First-principles data

Within DFT-r2SCAN, Co₅Ir₄ (I4/mmm) is found to have a states at Fermi level with spin-orbit coupling of 1.12 per eV per atom and a cohesive energy with spin-orbit coupling of 5.35 eV/atom. HfTiC (C2/m) was studied in DFT-r2SCAN, where its states at Fermi level with spin-orbit coupling equals 0.56 per eV per atom and its cohesive energy with spin-orbit coupling equals 6.79 eV/atom. HfZrAsP (P6̄m2) was studied in DFT-r2SCAN, where its states at Fermi level with spin-orbit coupling equals 0.25 per eV per atom. Pt₅Zn (C2/m) was studied in DFT-r2SCAN, where its states at Fermi level with spin-orbit coupling equals 0.93 per eV per atom and its cohesive energy with spin-orbit coupling equals 4.77 eV/atom. LaYPdPt (Amm2) was studied in DFT-r2SCAN, where its states at Fermi level with spin-orbit coupling equals 0.63 per eV per atom. Gd2Ru2Ir3B4 (Fmmm) was studied in DFT-r2SCAN, where its states at Fermi level with spin-orbit coupling equals 0.49 per eV per atom. AgInSn₂ (R3m) was studied in DFT-r2SCAN, where its states at Fermi level with spin-orbit coupling equals 0.45 per eV per atom. Within DFT-r2SCAN, Pt₇Bi (Fm3̄m) is found to have a states at Fermi level with spin-orbit coupling of 1.07 per eV per atom. InSn₂Bi (R3m) was studied in r2SCAN+rVV10, where its states at Fermi level with spin-orbit coupling equals 0.46 per eV per atom. Ba₄ScRe₂O₁₂ (R3̄m) was studied in DFT-r2SCAN, where its states at Fermi level with spin-orbit coupling equals 0.31 per eV per atom. Within DFT-r2SCAN, ZrAuZn2 (Cmcm) is found to have a states at Fermi level with spin-orbit coupling of 0.48 per eV per atom. RuSb₂O₆ (P4₂/mnm) was studied in DFT-r2SCAN, where its states at Fermi level with spin-orbit coupling equals 0.31 per eV per atom. Within DFT-r2SCAN, ZrFe₄Ir (F4̄3m) is found to have a states at Fermi level with spin-orbit coupling of 0.74 per eV per atom and a cohesive energy with spin-orbit coupling of 5.30 eV/atom. Within r2SCAN+rVV10, La₄GeTe₃ (Cmmm) is found to have a states at Fermi level with spin-orbit coupling of 0.42 per eV per atom. Within DFT-r2SCAN, MgAu₂ (Cmcm) is found to have a states at Fermi level with spin-orbit coupling of 0.29 per eV per atom. Au₃Zn₂Al₂ (C2/m) was studied in DFT-r2SCAN, where its states at Fermi level with spin-orbit coupling equals 0.30 per eV per atom.